Calculations on Sb substituting for Sn in Ca2SnGeTe4 (P2/m) (1 in 4) with r2SCAN yield a unit-cell parameter a of 7.822 Å, a lattice constant b of 4.431 Å, a c lattice constant of 7.777 Å, an average nearest-neighbor distance at the 6-coordinate dopant site of 3.166 Å and a relative variation of the volume per atom of 0.534 %. Calculations on a neutral barium self-interstitial (Baᵢ) in BaInO₆Te (P312, #149) (27-atom cell, μi = μi(pure element)) with MACE-MPA-0 (machine-learned potential) yield a ΔEf of -6.68 eV. Calculations on Y2HfN3 (P-3m1) with SevenNet-l3i5 (machine-learned potential) (remark: without LO-TO splitting) yield a highest-frequency Γ mode without LO–TO splitting of 499 cm-1. Calculations on a neutral Pd vacancy in PdAu (C2/m) (36-atom cell) with r2SCAN yield an average outward relaxation of the first-neighbor shell around the defect of -0.035 Å and a maximum host-atom displacement of 0.066 Å. Calculations on aluminum on the magnesium site (Al(Mg)) in InMg₄Pd₃ (P4/mmm, #123) (1 out of 16) with HSE06 yield an energy of substitution of -0.24 eV. Calculations on tellurium on the zinc site (Te(Zn)) in orthorhombic perovskite zinc metagermanate (1 out of 8) with r2SCAN yield a calculated maximum bandgap in the neighbourhood of the Fermi energy of 2.096 eV and a calculated gap between the highest occupied and lowest unoccupied levels of 2.096 eV. With HSE06, we obtain for the (010) surface plane of rubidium tin trichloride (Amm2, #38) (slab thickness = 11.4 Å) (remark: doubtful: the cells may differ in a second way, such as a distortion that only some of them made, so their differences needn't come from the stated change) a calculated band gap of 3.15 eV. Calculations on a neutral tungsten-on-niobium antisite defect (W(Nb)) in Nb₃W₅ (Im3̄m, #229) (32-site supercell, μ_W at the W-rich limit) with PET-MAD-S 1.6 (machine-learned potential) yield a ΔEf of -0.11 eV.